Co [Fm$\bar{3}$m], uniaxial [001] strain of -1% by HSE06 hybrid DFT -> computed VBM–CBM gap 0.0 eV [expt.: unstrained Co (A1, Fm-3m): band gap 0 eV (metallic, no gap)]